Computed values

optB88-vdW on rev-vdW-DF2 geometries run on clean wurtzite ZnO(10-10), ordered monolayer of the alcohol C4H10O (R-OH → RO* + H*, R = butyl, H* on a surface anion), 4.47 molecules per square nanometre, with 3 in the computational cell (remark: not checked against measurements; protons moved, so the layer isn't quite the equation's product) finished: per-molecule reaction energy ΔEr (from the uncoated surface and gaseous reactant, ΔEr < 0 favorable) = -1.81 eV
optB88-vdW//rev-vdW-DF2 run on elementary step SiH4* → SiH3* + H* on the Si termination of NbSi2(10-12) at 6.5 nm⁻² Br precoverage, slab cell with a surface area of 1.53 nm² (remark: not checked against measurements; the surface itself rearranges) finished: ΔrE for separately adsorbed species = 0.02 eV
r²SCAN run on amorphous Ga-Zn-O with Ga:Zn = 5:1, O atom (bonded to 2 Ga and 1 Zn; 3.78 Å from the defect) at interstitial H (charge -1; as H on metal; nearest metals Ga at 1.6 Å, Ga at 2.7 Å, Ga at 3.2 Å, Ga at 3.2 Å and Zn at 3.4 Å) (remark: not checked against measurements; a learned potential made the glass; usually not the lowest form at this charge; includes a lasting rearrangement of the glass; without the cell's charged background, about 0.2 eV higher per unit of positive charge; with the core hole its sign may differ) finished: ΔEB(O 1s, initial state) with respect to the pristine-film O average = -0.87 eV, initial-state chemical shift of the O 1s XPS binding energy from the same atom's defect-free value = -0.45 eV
PBEsol on HSE06 geometries run on cubic diamond (C), Al–vacancy pair, charge 0, spin 1/2, about Cs symmetry, nucleus: C with 3 C at 1.51 to 1.53 Å and 1 Al at 1.98 Å, 4.04 Å from the atom with the most spin finished: ¹³C isotropic hyperfine parameter a_iso = 53.7 MHz, anisotropic ¹³C HFC A_aniso (A∥ = A_iso + 2A_aniso) = 18.5 MHz, ∫(ρ↑ − ρ↓) dV over the atom's Voronoi cell = 0.162 electrons
PBEsol run on sphalerite-structure AlN:(Ca,Ge) with 4.17 at.% Ca and 4.17 at.% Ge relative to all cations, cell and ions relaxed to zero stress, single Al44Ca2Ge2N48 SQS cell (remark: not checked against measurements) finished: a lattice parameter = 4.413 Å
r2SCAN on r2SCAN+rVV10 geometries run on hydroxylated monoclinic ZrO2(-111) surface (4.5 bridging OH/nm²), N atom (bonded to N and C) of intact adsorbed benzotriazole, adsorbed at an areal density of 0.75/nm² (remark: at best metastable, as a reacted form is lower; a bond of the surface opens) finished: Bader charge on N in the ground state = -0.61 e, q_Bader(N) with the core hole (hole charge included) = -0.73 e, ΔN_Bader of the adsorbate (core-hole state minus ground state, overestimates charge transfer) = 0.14
PBEsol run on Co (Fm-3m, #225), type-B ledge (close-packed, with a triangular microfacet as its riser) on the (111)-oriented surface, mean for Co atoms coordinated by 9 atoms within 2.94 Å, non-reconstructed (775) vicinal with single-height steps separating terraces of width 13.4 Å finished: atomic shift from the bulk-truncated position perpendicular to the vicinal plane (positive toward the vacuum) = -0.04 Å, average bond length change relative to bulk = -0.9 %, mean energy of the filled d states (EF set to zero) = -2.07 eV, on-site magnetic moment m = 1.71 μB
r2SCAN+rVV10//rev-vdW-DF2 run on SiH3CH3* splitting into CH3* and SiH3* on the (112) facet of tetragonal MoSi2, Si-terminated, with 1.8 C6H6 per nm² preadsorbed, slab cell with a surface area of 1.65 nm² (remark: the same calculation in rev-vdW-DF2 missed its lab check on clean surfaces' barriers) finished: activation energy from the adsorbed reactant = 1.66 eV, ETS relative to the gas-phase reactant = 1.25 eV
RPBE//rev-vdW-DF2 run on Rh(CH2CHCH2)(CO)2* → Rh(CH2CHCH)(CO)2* + H* on Rh(111) precovered with 7.9 O/nm², slab cell with a surface area of 1.01 nm² (remark: the layer rearranges into a higher form than its reference, and a lower one may exist; the barrier may be too high, as the path starts above the reactants' lowest state; the search may have missed a lower arrangement of the layer) finished: activation energy from the adsorbed reactant = 1.78 eV
PBEsol ΔSCF on r2SCAN+rVV10 geometries run on hydroxylated monoclinic HfO2(-111) surface (2.3 terminal OH/nm², 2.3 bridging OH/nm²), Cu atom (in C5H12CuSi; bonded to 2 C, and to 2 O of the surface) of the adsorbed product of the step O-H* + Cu(hfac)(vtms) → O-Cu(vtms)* + Hhfac (vtms = vinyltrimethylsilane), adsorbed at an areal density of 0.76/nm² (remark: not checked against measurements; the product may have lower forms; less sure for a transition metal in a compound) finished: core-level Cu 2p3/2 binding-energy shift (relative to Cu bonded to 2 O and 2 C in gaseous Cu(hfac)(vtms)) = -1.22 eV
r2SCAN ΔSCF on r2SCAN+rVV10 geometries run on bare Ir(111) slab, C atom (in a molecule with no bond to the surface; bonded to H, N and 2 C; one of 2 alike) of intact adsorbed SiH3(NiPr2), adsorbed at an areal density of 0.98/nm² (remark: not checked against measurements; at best metastable, as a reacted form is lower) finished: core-level C 1s binding-energy shift (relative to C bonded to H, N and 2 C in gaseous SiH3(NiPr2), after adding the adsorbate-free surface's work function) = -1.18 eV, initial-state part of the C 1s shift (relative to C bonded to H, N and 2 C in gaseous SiH3(NiPr2), after adding the adsorbate-free surface's work function) = 0.79 eV, final-state (screening) part of the C 1s shift (relative to C bonded to H, N and 2 C in gaseous SiH3(NiPr2), after adding the adsorbate-free surface's work function) = -1.97 eV
r²SCAN run on Au (Fm-3m), free-standing 0.71 nm thick (111) film, 3 atomic layers, with 6.8 Cl atoms/nm² adsorbed in an ordered layer on the top face, 300 K, current along [1-21] (remark: not checked against measurements; the adsorbed atoms are so close that they probably repel and overlap) finished: G_ball/W (ΔEF = -0.2 eV) = 7.23 G₀/nm, G_ball/W (ΔEF = -0.1 eV) = 7.42 G₀/nm, G_ball/W (ΔEF = +0.1 eV) = 6.72 G₀/nm, G_ball/W (ΔEF = +0.2 eV) = 6.70 G₀/nm
r2SCAN ΔSCF run on a-InGaZnO4 obtained at a quenching rate of 3 K ps⁻¹, In atom (neighbours O at 2.11, 2.14, 2.18 and 2.27 Å; H at 1.76 Å; nearest metal Zn at 2.91 Å; 1.76 Å from the defect) at an O vacancy holding two H (charge 0; as two H on metals; the missing O was bonded to 2 In and 2 Zn; nearest metals In at 2.0 Å, Zn at 2.0 Å, Zn at 2.2 Å, In at 2.7 Å and Ga at 3.3 Å) (remark: not checked against measurements; a learned potential made the glass) finished: XPS chemical shift ΔEb of the In 3d level relative to its mean in the defect-free film = -0.08 eV
rev-vdW-DF2 run on the reaction SiH3I* → SiH2I* + H* on Sc/Si-terminated ScSi(010) (axes c < a < b) (remark: not checked against measurements; a pose with a barely broken bond is lower; a bond is so stretched that an adsorbate may be little more than its pieces) finished: ΔrE for separately adsorbed species = -0.60 eV
r²SCAN run on single oxygen vacancy near the interface between (100)-oriented orthorhombic Hf0.5Zr0.5O2 and the amorphous Al2O3 beneath it, 5.1 Å into the amorphous Al2O3 from interface 1, at a site bonded to 3 Al, Fermi level at the VBM of orthorhombic Hf0.5Zr0.5O2, against O2 molecules (remark: one site in one model; not checked against measurements) finished: defect formation energy in charge state +1 = 3.43 eV, defect formation energy in charge state 0 = 6.93 eV
transition-state theory with Eckart tunneling on r2SCAN-D4//ωB97X-D3(BJ) run on gas-phase protolysis Pt(MeCp)(CH3)2(NH2) + NH3 → Pt(MeCp)(CH3)(NH2)2 + CH4 (remark: the same calculation in ωB97M-V missed its lab check on rates) finished: log10 of the bimolecular rate constant in cm³/(molecule·s) at 100 °C (high-pressure limit) = -35.1, log10 of the bimolecular rate constant in cm³/(molecule·s) at 200 °C (high-pressure limit) = -30.8, log10 of the bimolecular rate constant in cm³/(molecule·s) at 300 °C (high-pressure limit) = -27.8, log10 of the bimolecular rate constant in cm³/(molecule·s) at 400 °C (high-pressure limit) = -25.6